DFT results

transition-state theory on r2SCAN+rVV10 run on amorphous Ta2O5 with 4.7 OH/nm², reaction [C4H9S]* + Hf(NMe2)4 → NMe2* + [C4H9S]Hf(NMe2)3 (Hf(NMe2)4 = tetrakis(dimethylamido)hafnium) at a full inhibitor layer of butanethiol (bound by BuSH + OH* → C4H9S* + H2O; 3.1 per nm²), 1.27 nm² surface unit cell, gas-phase pressure of 10 Pa (remark: not checked against measurements; no saddle was found; one patch of a glass that a learned potential made; the products lie above the transition state; the slab has a lower form; with estimated vibrations) finished: log10 of the reactive sticking probability at 250 °C = -0.1
transition-state theory on optB88-vdW//r2SCAN+rVV10 run on OH-terminated wz-CoO(0001), 5.7 bridge-bonded OH per nm², a model for cobalt's native oxide, reaction BuPO3H2 → O2P(OH)Bu* + H* (by O-H scission; BuPO3H2 = butylphosphonic acid), 1.40 nm² surface unit cell, gas-phase pressure of 10 Pa (remark: r2SCAN+rVV10 missed its lab check on sticking probabilities; an upper limit; no saddle was found; this method nearly closes the oxide's gap) finished: log10 of the reactive sticking probability at 250 °C = 0.0